Calculated properties

[r2SCAN+rVV10] O2/fluorinated w-ZnO(10-10) (11.9 F nm⁻²), undissociated, 0.75 molecules/nm² (remark: the surface is metastable, as it has a lower form): minimum nonbonded O(ads)···Zn(surf) distance = 3.36 Å, largest Δd(O-O) on adsorption = 0.000 Å